At the r2SCAN shifted to the HSE06 gap level, Tl2NpTa3O12 (R-3m, #166) shows an ordinary refractive index at 589 nm of 2.23 and a refractive index n in the crystallographic c direction at λ = 589 nm of 2.26. According to r2SCAN+rVV10 shifted to the HSE06 gap, C6H6FeN3O2S (P-1) has a n(589 nm) at 7° from the b axis of 1.90, a refractive index at 589 nm at 36° to the c axis of 2.62 and a n(589 nm) at 38° from the a axis of 2.69. According to r2SCAN+rVV10 shifted to the HSE06 gap, BaAsS2 (C2, #5) has a n_b(589 nm) of 2.60, a RI at 589 nm (close to the ab-plane normal) of 2.66 and a n(589 nm) at 3° from the a axis of 2.96. At the r2SCAN+U shifted to the HSE06 gap level, InWO4 (Cmmm) shows a n (E ∥ a, λ = 589 nm) of 2.54, a n_b(589 nm) of 2.19 and a refractive index n in the crystallographic c direction at λ = 589 nm of 2.45. At the r2SCAN+rVV10 shifted to the HSE06 gap level, Rb2LiCaBr5 (Cmc21, #36) shows a n (E ∥ a, λ = 589 nm) of 1.73, a n_b(589 nm) of 1.73 and a refractive index n in the crystallographic c direction at λ = 589 nm of 1.71. According to r2SCAN+U shifted to the HSE06 gap, MgZn6Mn12O24 (P1) has a n(589 nm) at 46° from the b axis of 2.12, a n (λ = 589 nm, E along another direction 46° from b) of 2.27 and a n(589 nm) at 27° from the a axis of 2.40. At the r2SCAN shifted to the HSE06 gap + SOC level, BiGaSe3 (P21/m, #11) shows a n_b(589 nm) of 3.18, a refractive index at 589 nm at 13° to the c axis of 3.20 and a n(589 nm) at 14° from the a axis of 3.87. According to r2SCAN+U shifted to the HSE06 gap, MgCoMnF6 (P-31c, #163) has an ordinary refractive index at 589 nm of 1.49 and a refractive index n in the crystallographic c direction at λ = 589 nm of 1.47.